Formula	Theory	Result
CH3 adsorbed on Al/Cu-terminated η2-CuAl(001) (axes b < c < a)	rev-vdW-DF2	ΔZPE of adsorption 0.13 eV; q_ads (Bader) -0.72 e; adsorption-induced work function change at a coverage of one adsorbate per 1.23 nm² 0.15 eV; maximum harmonic vibrational wavenumber of the adsorbate 2998 cm⁻¹
AlH2Cp adsorbed on Al/Cu-terminated θ-CuAl2(101)	rev-vdW-DF2	ΔZPE of adsorption 0.02 eV; q_ads (Bader) -0.27 e; adsorption-induced work function change at a coverage of one adsorbate per 1.41 nm² -0.32 eV; maximum harmonic vibrational wavenumber of the adsorbate 3133 cm⁻¹